Simulation summary

At the PBE level, the (11-20) face of AgCuAl2 (R3m) (slab thickness = 5.8 Å) shows a surface energy of 0.96 J/m2.
At the r²SCAN level, P on the N site (P_{N}) (site 3 of 3) in Zr6CN5 (P2/m) (1 out of 10) shows a substitution energy of 3.03 eV.
At the r²SCAN level, a (110) slab of sodium selenide (thickness ≈ 10 Å) shows an electron affinity of 2.24 eV.
According to PBEsol, the (10-10) face of alpha-nickel(II) sulfide (P63/mmc) (slab thickness = 5.9 Å) has a surface energy of 0.53 J/m2.
According to PET-MAD-S 1.6 (machine-learned potential), Sn on the Ga site (Sn_{Ga}) (14-fold site) in Li2RhPtGa4 (R-3m) (biaxial ε∥ = +2% in (0001) ({111} in cubic indices), 1/16 substitution) has a substitution energy of 0.27 eV.
According to PET-OMAD-S (machine-learned potential), a neutral Te vacancy (site 2 of 5) in Hg4ZnTe5 (Cm) (30-atom cell, from the pure elements) has a formation energy of 1.71 eV.
According to PBEsol, Sb substituting for Te in a sheet of Y2Te2Se (1 in 14) (remark: doubtful: the moment doesn't fit the electron count, so bands are partly filled on this k-mesh) has a net spin moment of the cell of 0.556 μB and a largest spin moment on one atom of 0.148 μB.
According to vdW-DF-cx, the (0001) face of Mn3Ir (P63/mmc) (slab thickness = 8.0 Å) (remark: doubtful: it includes the strain energy of another functional's geometry) has a surface energy of 3.22 J/m2.